Computed values

* luzonite Ga0.75Al0.25As, silicon interstitial defect (Si_{i}), alloy with ordered site occupancies: r2SCAN (remark: the guest may have taken a host atom's site) silicon Bader net charge at a total defect charge of +4 1.15 e
* hydrogen-covered diamond (001) with 2×1 periodicity, neutral Si atom on C's site, lateral cell area of 1.01 nm²: r²SCAN+rVV10 q(Si) from Bader partitioning, layer 6 3.07 e, Bader charge of the Si atom (in the ninth atomic layer) 3.07 e